DFT results

Mo2C [#60], Cl(i) diffusion | r²SCAN+rVV10 on rescaled r²SCAN geometries (remark: not checked against measurements; the lowest interstitial has a host atom off its site, which may take a high barrier to reach; in the undisturbed crystal it would dissolve less, bind to vacancies more strongly and perhaps move faster; the small cell strains the saddle, raising its energy; reaching this path from the most stable site may cost more) | migration barrier for diffusion along [001] (without zero-point energy) 0.64 eV | migration barrier for diffusion along [001] (with zero-point energy from r2SCAN) 0.63 eV
freestanding (001)-oriented monoclinic HfO2 (P21/c) thin film with a thickness of 6 cation layers, (2×1) slab cell, clean, 2 Sc-for-Hf substitution and 1 V_O per 53 Å² surface unit cell, dopants in the surface cation plane | r²SCAN on r²SCAN+rVV10 geometries (remark: not checked against measurements) | solution energy (taking up bixbyite Sc2O3 and giving off monoclinic HfO2) -0.128 eV per Sc | change on doping in the vacuum-level step (face near the dopants minus far face) -0.26 eV
monoclinic ZrO2, aluminum–strontium defect pair (Al(Zr)–Sr(Zr)), ground-state configuration in each charge state | DD-r²SCAN (remark: not checked against measurements) | relaxation volume (charge -3, Fermi level at the valence band top) 12.2 Å³ | relaxation volume (charge -3, Fermi level at the conduction band bottom) 11.3 Å³ | slope of the formation energy with tensile biaxial strain in the (001) plane (charge -3, Fermi level at the valence band top) -172 meV/% | slope of the formation energy with tensile strain under uniaxial stress along [100] (charge -3, Fermi level at the valence band top) -191 meV/%
4H-SiC [P63mc], C on Si's site next to Ga on Si's site, 4H polytype, charge 0, spin 1/2, on the hexagonal site of Si and the quasi-cubic site of Si, about Cs symmetry, nucleus: C with 4 Si at 1.89 Å, 6.3 Å from the atom with the most spin, mean of 2 alike | PBEsol on HSE06 geometries | isotropic ¹³C hyperfine coupling a 2.40 MHz | axial ¹³C hyperfine coupling b (A∥ = a + 2b) 3.10 MHz | net spin on the atom (in its Voronoi cell) 0.028 electrons
C on O's site near the interface of amorphous Al2O3 on β-Ga2O3(-201), β-Ga2O3, 0.8 Å from interface 1 | DFT (r2SCAN) (remark: one site in one model; the same calculation in HSE06 missed its lab check) | transition level above valence band of β-Ga2O3 (0/-1) 2.52 eV
non-crystalline Ga2O3, O atom (bonded to 3 Ga; 3.96 Å from the defect) at an O vacancy (charge +2; the missing O was bonded to 3 Ga; nearest metals Ga at 2.0 Å, Ga at 2.2 Å, Ga at 2.6 Å, Ga at 3.1 Å and Ga at 3.4 Å) | HSE06 on r²SCAN geometries (remark: such values missed their lab check; a learned potential made the glass) | quadrupole coupling C_Q of ¹⁷O 5.27 MHz
reactant-side complex (gas-phase protolysis, WO(CH3O)2Cl2 + CH3OH → WO(CH3O)3Cl + HCl), spin singlet | ωB97X-D3(BJ) | W-Cl distance (bond that the reaction breaks) 2.39 Å | W-Cl Mayer bond order (bond that the reaction breaks) 0.88 | H-O distance (bond that the reaction breaks) 0.97 Å | H-O Mayer bond order (bond that the reaction breaks) 0.93 | W-O distance (bond that the reaction forms) 2.42 Å | W-O Mayer bond order (bond that the reaction forms) 0.24
Mo3Al [#223], Cr3Si-type crystal, [100] shear loading on (011), cell otherwise free to relax | DFT (r2SCAN) | distance between the Mo-Al neighbours that the load stretches most (at 0% shear strain) 2.765 Å | distance between the Mo-Al neighbours that the load stretches most (at 1.4% shear strain) 2.774 Å | distance between the Mo-Al neighbours that the load stretches most (at 3.5% shear strain) 2.789 Å | distance between the Mo-Al neighbours that the load stretches most (at 7% shear strain) 2.816 Å | distance between the Mo-Al neighbours that the load stretches most (at 10.5% shear strain) 2.844 Å | distance between the Mo-Al neighbours that the load stretches most (at 14% shear strain) 2.875 Å
the reaction CH3CH2OH* → CH2CH2OH* + H* on Ru(0001) precovered with 9.8 O per nm², 1.02 nm² cell | rev-vdW-DF2 (remark: this method missed its lab check on clean surfaces' barriers) | activation barrier from the adsorbed reactant 0.95 eV | reverse activation barrier from the separately adsorbed products 0.31 eV | energy of the transition state less that on the clean surface, both relative to the gas 0.03 eV
an O vacancy with added N near the interface of monoclinic HfO2(001) on amorphous SiO2, 0.6 Å into the amorphous SiO2 from interface 1 | HISS (remark: one site in one model; includes a wider rearrangement of the stack; its depth differs with its charge; not checked against measurements) | binding energy (positive if bound) relative to a free N atom (charge +2 before and after) 1.30 eV
NbCl5 adsorbed on the CH3-precovered Si-terminated NbSi2(10-12) surface (6.5 CH3/nm²), in-plane cell area 1.53 nm² | r²SCAN+rVV10//rev-vdW-DF2 (remark: may include a further rebuilding of the surface; a rough estimate, and no saddle; the path's top lies elsewhere) | energy to press the molecule through the layer, relative to the gas 0.67 eV
rutile GeO2 (P42/mnm) with a 6.25% Hf fraction on the Ge sublattice (2.2×10²¹ cm⁻³), without spin-orbit coupling, periodic arrangement of neutral dopant atoms, undoped bulk r2SCAN cell dimensions | LAK on r²SCAN geometries (remark: not checked against measurements) | mean energy of the lowest Hf d level in the conduction band (above the valence band edge) 5.18 eV | bottom of the lowest Hf d level in the conduction band (above the valence band edge) 4.96 eV | top of the lowest Hf d level in the conduction band (above the valence band edge) 5.33 eV | filling of the lowest Hf d level in the conduction band 0.0 % | share on Hf of the lowest Hf d level in the conduction band 54 %
Ruddlesden-Popper Sr5Ti4O13 supercell (2 f.u.) in which Ba replaces 1 of the Sr atoms, stress-free, space group P1, the ideal Ruddlesden-Popper cell's axes a ≤ b | DFT (PBEsol) (remark: not checked against measurements) | lattice constant a 3.900 Å | lattice constant b 3.901 Å | lattice constant c 35.864 Å | volume per formula unit 272.78 Å³ | mean bond angle at the anions that join octahedra 176.5 degrees
fcc Rh Σ3(112)[1-10] symmetric tilt GB with Ru solute, substitutional (Rh replaced), solute loading 5.65 atoms per nm² | PBEsol + Landauer transport (remark: the same calculation in r2SCAN missed its lab check on pure metals' clean boundaries; the solute hardly binds there; the solute's site lies off the boundary plane; may not be converged) | specific resistance added to the clean boundary's 0.059 fΩ m² | specific resistance 0.444 fΩ m² | mean electron reflection probability 50.5 % | Landauer conductance per area 1.138 ×10¹⁵ S/m²
reduced-density amorphous InGaZnO4 (ρ = 4.75 g cm⁻³), O atom (neighbours Zn at 2.03 Å (which has 5 O), In at 2.04 Å (4 O), In at 2.13 Å (5 O); 2.52 Å from the defect) at an O vacancy (charge +2; the missing O was bonded to 3 In; nearest metals In at 2.2 Å, In at 2.3 Å, In at 2.6 Å, Ga at 3.3 Å and Zn at 3.7 Å), broadening = 1 eV, energy calibrated to expt. ZnO peak | r²SCAN with half a core hole (remark: such values missed their lab check; a learned potential made the glass; includes a lasting rearrangement of the glass) | onset of the O K-edge absorption (where the cross-section reaches 0.25 Mb) 530.05 eV | centroid of the O K-edge absorption (over 528 to 548 eV) 538.19 eV | peak energy of the O K-edge absorption (1st of 4 peaks) 532.1 eV | peak energy of the O K-edge absorption (2nd of 4 peaks) 533.8 eV | peak energy of the O K-edge absorption (3rd of 4 peaks) 536.0 eV | peak energy of the O K-edge absorption (4th of 4 peaks) 542.8 eV
α-cristobalite SiO2(101) with 4.9 single silanols per nm², band of the Si-O stretch of OH bonded to Si (mixed with the symmetric N-C stretch of CH3 bonded to N; the higher in wavenumber of 2 such; one mode per cell) at the reacting site before the step O-Mo(NMe2)3* → O-MoH(NMe2)2* + MeN=CH2 (earlier: Mo(NMe2)4 binds at O-H and loses NMe2 as HNMe2), 1.6 nm² cell | r²SCAN+rVV10 (remark: such values missed their lab check in r2SCAN+rVV10) | harmonic wavenumber 957 cm-1
molybdenite (MoS2) [#194], carbon–carbon defect pair (C(S)–C(S)), 2H polytype, at the measured lattice, charge -1, D3h symmetry, local vibrational mode: the 3rd highest of 5, shared by the defect's C and C, 2-fold degenerate | RPBE | harmonic wavenumber 631 cm-1
added Mg atom in a-CaMgSi2O6, in charge state +1, EF = (E_VBM + E_CBM)/2, averaged over the most favourable site per cell | r²SCAN+rVV10 on r²SCAN geometries (remark: not checked against measurements; a learned potential made the glass; charge or spin leaves the guest in some cells) | solution energy (against bulk Mg) -0.97 eV | solution energy (against a free Mg atom) -2.79 eV
Si2CN4 [#41], substitutional lanthanum impurity at the carbon site | DFT (r2SCAN) | unpaired electrons (charge +3) 0.0 | unpaired electrons (charge +2) 1 | unpaired electrons (charge +1) 0.0 | unpaired electrons (charge 0) 1 | unpaired electrons (charge -1) 0.0 | unpaired electrons (charge -2) 1
Mg-substituted GaAlAs2 (P-4m2, 3.12% of Ga atoms replaced, dopant density 3.4×10²⁰ cm⁻³), long-range-ordered alloy, regularly spaced neutral dopants, constrained to the pristine r2SCAN cell, no SO coupling | DFT (r2SCAN) (remark: not checked against measurements) | dopant scattering potential for holes (rms matrix element times cell volume, between states 0.48 Å⁻¹ apart and 0.17 eV from the band edge) 36 eV Å³
amorphous phase of In-Ga-Zn-O with 1:3:6 cation stoichiometry, O atom (bonded to 1 Ga and 2 Zn at 1.85 to 1.97 Å) (the higher in coupling of 2 such), defect-free quenched configuration #6 | HSE06 on r²SCAN geometries (remark: such values missed their lab check; a learned potential made the glass) | quadrupole coupling C_Q of ¹⁷O 4.52 MHz
hydroxylated (0001) surface of α-Al2O3 with a bridging OH density of 15.3 nm⁻², O atom (in a molecule with no bond to the surface; bonded to C; accepting 2 H bonds from O) of intact adsorbed benzaldehyde, adsorbate coverage of 0.73 per nm² | HSE06 ΔSCF on r²SCAN+rVV10 geometries (remark: its lab check passed, but had no case like this; less sure, as electrons probably drifted into a level that the hole pulls down) | core-level O 1s binding energy (from the vacuum level of the adsorbate-free surface, calibrated to one measured line) 536.39 eV | core-level O 1s binding-energy shift (relative to the substrate's own line) 2.23 eV
a Si dangling bond (backed by three O) with added NH2 near the interface of SiO2 on Si0.75Ge0.25(001) strained to Si, 3.6 Å into the amorphous SiO2 from interface 2 | hybrid DFT (HSE06) (remark: one site in one model; the site was built around H, so may be tight; a lower structure may be missing; not checked against measurements) | passivation reaction energy (negative if exothermic) exchanging atoms with N2 molecules and H2 molecules (Fermi level at mid-gap of Si0.75Ge0.25) -3.49 eV | passivation reaction energy (negative if exothermic) from NH3, releasing 1/2 H2 (Fermi level at mid-gap of Si0.75Ge0.25) -2.38 eV
near-interfacial O_i defect in an a-ZrO2/a-SiO2 stack, site in a-ZrO2 at 0.8 Å from interface no. 1, bound to 2 O in the +2 state and to 3 Zr in the -2 state | hybrid DFT (HSE06) (remark: one site in one model; the defect moves or rebonds away from this site) | net spin moment (charge state 0) 0.00 μB | length of the O atom's shortest bond, to Zr (charge state 0) 2.076 Å | intrinsic atomic orbital (IAO) charge of the O atom (charge state 0) -0.81 e